Mo16AgAu (space group C2/m), -0.8% uniaxial strain along [100]
functional: DFT-PBEsol
DOS within ~0.4 eV of E_F: 0.861 states/eV per atom
strain energy E_s: 0.345 meV atom⁻¹
tension-positive uniaxial stress: -0.830 GPa

Al3 Ge2 Si1 Sr3 Zn6 (space group #5)
functional: MS0
DOS within ~0.4 eV of E_F: 0.225 states/eV per atom

As6 Ca4 Cu8 Ge1 Si1 (space group #121)
functional: DFT-HSE06
DOS within ~0.4 eV of E_F: 0.213 states/eV per atom

Cu16 Rh4 Ta3 Ti1 (space group #215)
functional: DFT-PBEsol
DOS within ~0.4 eV of E_F: 0.484 states/eV per atom

S3 Sb4 (space group #166), -1.5% biaxial strain in the (0001) plane, other dimensions held
functional: DFT (LDA)
DOS within ~0.4 eV of E_F: 0.123 states/eV per atom

Fe2TlTe3 (space group Cmcm), spins up-up-down-down
functional: MS0
DOS within ~0.4 eV of E_F: 0.493 states/eV per atom
largest on-site spin moment: 2.546 μ_B

Co4 Cu4 Ta1 Ti3 (space group #25)
functional: DFT-r2SCAN
DOS within ~0.4 eV of E_F: 0.893 states/eV per atom

C2 Ga2 Nb1 Zr3 (space group #164)
functional: DFT-PBEsol
DOS within ~0.4 eV of E_F: 0.374 states/eV per atom